With DFT-PBEsol, we obtain for Ti5Ru6Al (#71) a ΔEf of -0.77 eV/atom.
With HISS, we obtain for Ti2Ta2Zn (#69) a mean density of states in a window of roughly ±0.2 eV centred on EF of 0.626 states/eV per atom.
With r2SCAN+rVV10, we obtain for Hf3Ta2NbC6 (#25) a mean density of states in a window of roughly ±0.4 eV centred on EF of 0.244 states/eV per atom.
Calculations on Fe on the Co site in tetragonal Mg2CoH5 (1-in-8 replacement) with WC yield a total magnetization of the cell of 1.002 μB and a largest local spin magnetic moment μ_spin of 0.363 μB.
With DFT-PBEsol, we obtain for the (010) surface plane of CuBSSe (#9) (7.2 Å thick) an E_vac − E_VBM of 5.11 eV.
With DFT-r2SCAN, we obtain for TiNi3Al6 (Amm2) a mean density of states in a window of roughly ±0.4 eV centred on EF of 0.470 states/eV per atom.
With PBEsol+D3(BJ), we obtain for Ga2AsBi (#122) a bulk modulus K of 60 GPa.
Calculations on YAgAl (P31m) with HSE12s yield a mean density of states in a window of roughly ±0.4 eV centred on EF of 0.474 states/eV per atom.
Calculations on Sc2Ni2Si (#71) with r2SCAN+rVV10 yield a mean density of states in a window of roughly ±0.4 eV centred on EF of 0.693 states/eV per atom.
With DFT-PBEsol, we obtain for the (100) surface plane of Sn2SiGe2 (#12) (9.4 Å thick) a surface energy per unit area of 0.63 J/m².
Calculations on the (100) surface of Hf2Al (I4/mcm) (16.9 Å film) with r2SCAN+rVV10+SOC yield a mean density of states in a window of roughly ±0.2 eV centred on EF of 0.833 states/eV per atom.
Calculations on a 2D slab of As2Se3 (#164) (3 ML) with PBEsol+D3(BJ) yield an average electron effective mass of 0.09 m_e.